Simulation summary

TiS (P-6m2), at 4 GPa by vdW-DF3-opt2 -> electronic density of states near the Fermi level (within about 0.2 eV) 0.181 states/eV per atom, mean Fermi velocity ⟨v_F⟩ 2.247 10⁵ m/s
C28H10F8Te4 (P21/c, No. 14) by PBE0-1/3 -> computed band-gap energy 2.86 eV